DFT results

r2SCAN run on Ta₈W (I4/mmm), +1.8% shear, axes [100] and [001] finished: density of states within about 0.2 eV of the Fermi level = 1.138 states/eV per atom, energy relative to the unstrained cell = 1.622 meV/atom, shear stress = 1.478 GPa